| Crystal | Space group | System | Functional | Calculated band gap [eV] | experiment |
|---|---|---|---|---|---|
| Al5As3Se3 | Pmm2 | at 1 GPa | DD-r2SCANH | 2.32 | - |
| Co7Ge | Fm-3m | - | optB86b-vdW | 0.00 | - |
| Se | C2/m | at 6 GPa | HSE06+D3(BJ) | 0.00 | Se (grey (trigonal), P3121) at ambient pressure: band gap = 1.8 eV |
| Al2CoFeMn2Pt2 | P-4m2 | - | DFT-r2SCAN | 0.00 | - |
| CdGa4P4Se | Cm | - | DFT-HSE06 | 2.13 | - |
| As2O2S | C2 | (001) in-plane biaxial strain of +4.5% | rev-vdW-DF2 | 2.31 | - |
| AlIn3Br12 | C2 | +0.8% biaxial strain in the (100) plane | sX-LDA | 3.46 | - |
| B2NP | P-6m2 | Pmm2 site ordering, fraction of unlike pairs = 0% | DFT-HSE06 | 0.70 | - |